Calculated properties

Crystal  Space group  Method  Total magnetic moment per atom [μB per atom]
GaHfTe  P4/nmm  DFT-PBEsol  0.0